DFT results

Calculations on the band of the bend of OH bonded to Hf (3 modes per cell) on hydroxylated monoclinic HfO2(-111) slab carrying 2.3 bridging and 2.3 terminal OH groups per square nanometer (1.3 nm² surface cell) with r2SCAN+rVV10 (remark: such values missed their lab check in r2SCAN+rVV10) yield an intensity-weighted centroid of the harmonic frequencies of 693 1/cm. Calculations on an O atom (bonded to 1 In, 1 Ga and 1 Zn; 3.17 Å from the defect) at interstitial H (charge +1; as a hydroxyl; nearest metals Ga at 2.5 Å, Zn at 2.5 Å, Zn at 2.5 Å, Zn at 2.6 Å and Ga at 3.0 Å) in amorphous InGaZnO4 with r2SCAN (remark: not checked against measurements; a learned potential made the glass; without the cell's charged background, about 0.2 eV higher per unit of positive charge; with the core hole its sign may differ) yield an initial-state O 1s core-level binding energy shift relative to the O average in the defect-free film of 0.10 eV and an O 1s binding energy shift without final-state effects, relative to the same atom in the absence of the defect of 0.18 eV. Calculations on MoO2Cl/t-MoSi2(112) (Si-terminated) with optB88-vdW//rev-vdW-DF2 (remark: the same calculation in rev-vdW-DF2 missed its lab check; the surface itself rearranges) yield a surface binding energy of the adsorbate, Eb (negative if bound) of -4.75 eV and a formation energy taking Mo(s), HCl(g), H2O(g) and H2(g) as the reference states of -3.29 eV. Calculations on the reaction Ru(EtCp)2 → C14H17Ru* + H* (dissociative adsorption) on pristine Ir(111) surface (1.02 nm² supercell) with r2SCAN+rVV10 (remark: this method missed its lab check on barriers; a lower path may exist; other bonds change too) yield a reaction barrier referenced to the starting point of the path of 0.75 eV, a TS energy vs. separated reactants of -0.61 eV, a ΔE‡_rev of 0.65 eV and a ΔE‡_overall, largest rise from any state to a subsequent one of 0.75 eV. With r2SCAN, we obtain for an In atom (neighbours O at 2.11, 2.13, 2.24, 2.43, 2.63 and 2.63 Å; nearest metal Ga at 2.96 Å; 1.92 Å from the defect) with the most spin in its sphere at an O vacancy (charge +1; the missing O was bonded to 3 In and 1 Ga; nearest metals Ga at 1.7 Å, In at 1.9 Å, In at 2.4 Å, In at 3.2 Å and Ga at 3.4 Å) in non-crystalline In-Ga oxide of metal composition In:Ga = 3:1 (remark: not checked against measurements; a learned potential made the glass; it may ionize in a larger cell; this method's Ga and In couplings were 30 to 70% too small in two measured radicals; the isotropic part lacks core polarization; this form is never the stable one in HSE06) an isotropic hyperfine parameter a for In-115 of 2789 MHz, a smallest-magnitude eigenvalue of the In-115 hyperfine matrix of 2729 MHz, a middle eigenvalue of the In-115 hyperfine matrix (ordered by magnitude) of 2732 MHz and a ¹¹⁵In hyperfine coupling tensor principal component (largest in magnitude) of 2907 MHz. With ωB97M-V//ωB97X-D3(BJ), we obtain for gaseous Rh(dmae) (name: (2-dimethylaminoethoxo)rhodium) (remark: not checked against measurements; a ground state's spin is unsure; spin-contaminated) a vertical IP of 6.47 eV, an adiabatic ionization energy of 6.29 eV and an electron affinity E(optimized neutral) − E(optimized anion) of 0.33 eV. With harmonic transition-state theory on r2SCAN+rVV10//rev-vdW-DF2, we obtain for the elementary step AlHI* → AlH* + I* at the Al/Sc-terminated (111) surface of Al3Sc (remark: the same calculation in rev-vdW-DF2 missed its lab check on barriers) a log10(k1/s⁻¹), forward step, T = 200 °C of 12.0, a log10(k1/s⁻¹), forward step, T = 300 °C of 12.2, a log10(k1/s⁻¹), forward step, T = 400 °C of 12.4 and a log10 of the backward rate constant in site⁻¹ s⁻¹ at 300 °C and unit coverages of 10.0. Calculations on heavily zirconium-doped SnO2 (P42/mnm) with 3.12% tin-site substitution (8.6×10²⁰ cm⁻³) (periodically repeated neutral dopants, lattice constants fixed at the undoped r2SCAN values, no SOC) with HSE06 on r2SCAN geometries (remark: not checked against measurements) yield a mean energy of the second-lowest Zr d level in the conduction band (above the valence band edge) of 6.44 eV, a bottom of the second-lowest Zr d level in the conduction band (above the valence band edge) of 6.33 eV, a top of the second-lowest Zr d level in the conduction band (above the valence band edge) of 6.49 eV, a filling of the second-lowest Zr d level in the conduction band of 0.0 % and a share on Zr of the second-lowest Zr d level in the conduction band of 40 %. Calculations on a freestanding 2.94-nm-thick (100)-oriented thin film of Pt (platinum) in Fm-3m (15-monolayer film, J ∥ [011], 300 K) with r2SCAN on rescaled PBEsol geometries (remark: not checked against measurements) yield a ballistic conductance per unit width of 62.6 G₀/nm, a ballistic conductance per unit cross-sectional area of 1.64 ×10¹⁵ S/m², a Sharvin conductance per unit area relative to the bulk value of 0.807 and a conductivity relative to bulk at the same constant relaxation time of 0.626. With r2SCAN+rVV10, we obtain for wurtzite AlN co-doped with Mg (16.7% of cation sites) and Ti (16.7% of cation sites) (zero stress, one Al32Mg8Ti8N48 special quasirandom structure (SQS)) a mean Z* of N normal to the c axis of -2.64 e and a mean c-axis Born effective charge of N of -2.82 e. Calculations on the H–F complex (H_{i}–F_{O}) in ordered Hf0.5Zr0.5O2 in Pc (polar orthorhombic phase, Hf and Zr in alternate (001) planes, charge +1, spin 1/2, on the O site with 1 Hf and 2 Zr at a mean 2.11 Å, about C1 symmetry, nucleus: H with 1 O at 0.97 Å, 1 Zr at 2.44 Å and 1 Hf at 2.47 Å, part of the defect, 4.82 Å from the atom with the most spin) with HSE06 (remark: this charge is never the stable one) yield a weakest principal component of the ¹H hyperfine interaction of -0.46 MHz, an intermediate-magnitude principal value of the ¹H hyperfine tensor of -0.60 MHz and a ¹H A-tensor principal component of greatest magnitude of 1.11 MHz. Calculations on the etch step (*Si)2(*SiCl)SiCl + HF(g) → (*Si)2(*SiCl)SiF + HCl(g) (HF replacing Cl) on Si(100)-(2×1), with one Cl on each dimer atom (1.18 nm² cell) with transition-state theory on HSE06-D3(BJ)//r2SCAN+rVV10 with a CCSD(T) cluster correction (remark: r2SCAN+rVV10 missed its lab check on barriers) yield a log₁₀[r(1 Torr, 25 °C)/s⁻¹] for reaction from the gas phase (r per free site) of -17.3, a log₁₀[r(1 Torr, 250 °C)/s⁻¹] for reaction from the gas phase (r per free site) of -8.6, a log₁₀[r(1 Torr, 600 °C)/s⁻¹] for reaction from the gas phase (r per free site) of -3.9 and a log10 of the rate constant in s⁻¹ for reaction from the adsorbed state at 25 °C of -10.9.